## Si$_{42}$C$_{10}$O$_{64}$ model of amorphous silicon oxycarbide containing 9 at.% carbon and no hydrogen, reaction Si-O + HBr → Si-Br + H-O of one molecule with one Si-O bond, Si–O site (1.67 Å, chosen for a low product energy), product: attacked Si bonded to 4 O, leaving O to 2 Si, angle 133° relative to the bond
r2SCAN+rVV10 results
remark: the glass is a bond-switching model
interatomic distance from the attacked Si center to the leaving-group O: 3.08 Å
r(Si_attacked–Br_molecule): 2.22 Å
internuclear distance r from the transferred H to the Br of the attacking molecule: 2.62 Å
distance between the leaving O and the transferred H: 0.96 Å